Calculated properties

Formula; Space group; System; observed; Method; Remark; Formation energy [eV/atom]
ReNi4; I4/m; -; -; hybrid DFT (HSE06); -; 0.10
Ba3CaS4; Pmma, #51; -; -; hybrid DFT (HSE06); -; -2.24
CoITe; P21/m, #11; -; -; r²SCAN+rVV10; -; -0.29
Hf8NiCu3; P4/mmm; -; -; DFT-LDA; doubtful: it includes the strain energy of another functional's geometry; -0.17
H8SiSr2; C2/m, #12; -; -; MACE-MPA-0 (machine-learned potential); -; -0.29
AgH6RbSi; P312, #149; -; -; DFT (r2SCAN); -; 0.09
Ca3S4SeSr3Te; C2, #5; -; -; BEEF-vdW; -; -2.12
AgAuK2S2; P-6m2, #187; -; -; DFT (PBEsol); -; -0.65
In4N3P; Cc, #9; -; -; PET-MAD-S 1.6 (machine-learned potential); -; -0.07
NbO5Ta; Pm, #6; -; -; LAK; doubtful: it includes the strain energy of another functional's geometry; -3.11
Co5Pb; Cmmm, #65; -; -; BEEF-vdW; -; 0.31
Au2Ta; P6/mmm, #191; -; -; optB86b-vdW; -; -0.07
Cd4OTe3; P3m1; -; -; SevenNet-0 (machine-learned potential); -; -0.47
MgO16P4Pb2Zn; C2/m, #12; -; -; hybrid DFT (HSE06); doubtful: it includes the strain energy of another functional's geometry; -2.01
AuInSb4Sn4; P2, #3; -; -; DFT (PBEsol); -; 0.03
TiN; F-43m; -; TiN (cubic, Fm-3m): formation enthalpy -1.752 eV/atom (298 K); DFT (r2SCAN); -; -1.67
C6H8B2O4; P-1, #2; -; -; r²SCAN+D3(BJ); -; -0.77
BiNNiO; P4/nmm, #129; -; -; N12; -; -0.11
Mg3HgS2Se2; R3m; -; -; DFT-LDA; doubtful: it includes the strain energy of another functional's geometry; -1.09
Y4CPb2; I4/mmm; -; -; LAK; doubtful: it includes the strain energy of another functional's geometry; -0.67
Pb3S4Sn; C2/m, #12; C2/m-ordered, unlike-pair fraction 46%; -; DFT (r2SCAN); -; -0.60
As4Cu2Sr3Zn2; P-3m1, #164; -; -; DFT (r2SCAN); -; -0.89
BCoMgPt2; P4/mmm, #123; -; -; DFT (r2SCAN); -; -0.36
GeO6TaY; P-31c, #163; -; -; DFT (r2SCAN); -; -2.96
Au2CoNb; P4/mmm, #123; -; -; DFT-LDA; doubtful: it includes the strain energy of another functional's geometry; 0.18
C2Hf3O2Sc; P3m1, #156; -; -; WC; doubtful: it includes the strain energy of another functional's geometry; -1.83
GaO2Ta; R-3m, #166; -; -; RPA@r²SCAN; -; -1.74
Ba3Sr3Pb2SbGe3; C2; -; -; rev-vdW-DF2; -; -0.63
MoWS6; P4mm; -; -; AM05; doubtful: it includes the strain energy of another functional's geometry; -0.05
B2Cu2SSe3; Pc, #7; -; -; DFT (r2SCAN); -; -0.25
BiBr6InNa2; R3, #146; -; -; MACE-MPA-0 (machine-learned potential); -; -1.23
BRu6Sc2; Fm-3m, #225; -; -; DFT-LDA; doubtful: it includes the strain energy of another functional's geometry; -0.20